DFT results

1. K2Cd3Ge2S8 (space group C2): r²SCAN with spin–orbit coupling valence spin splitting 0.00 meV, valence spin splitting coefficient α 0.07 eV Å, conduction spin splitting 0.00 meV
2. RbAg2MoBr8 (space group P-1): r²SCAN+U+rVV10 resistivity times mean free path along worst axis 209 ×10⁻¹⁶ Ω m², spin polarisation of current 8 %
3. Nb3Sb2S6 (space group P63/mcm): r²SCAN band centre from the Fermi level (filled shells, S 3p) -3.63 eV
4. Ti5VMn6 (space group Immm): r²SCAN nearest neighbours (V–Mn) 2.57 Å, nearest neighbours (Ti–Mn) 2.59 Å